a mean-field microkinetic model on RPBE//rev-vdW-DF2 (worse than guessing on published processes) gives thermal ALD of TiSi2 on Si/Ti-terminated C54-TiSi2(131) (axes a < b < c) from Ti(CH3CH(CH3)O)4, then SiH4, then H2 (doses: 10 Pa for 2 s then 100 Pa for 10 s then 100 Pa for 10 s, with 5 s purges) (remark: this model missed its lab check; growth from the precursor alone may be false; the model has no sink for the precursor's carbon, so any that stays limits growth; saturation is unsure, as dense layers rebuild the surface; no growth of TiSi2, with solid SiO2 favoured; that may be false, as this functional puts deposition too far uphill; the precursor alone deposits more if its residues can form a compound; not yet steady; a gap in growth may be false, as a full layer can jam in the model) a net Si loading per cycle at T = 300 °C of 0.00 atoms/nm² and a net Ti loading per cycle at T = 300 °C of 0.00 atoms/nm².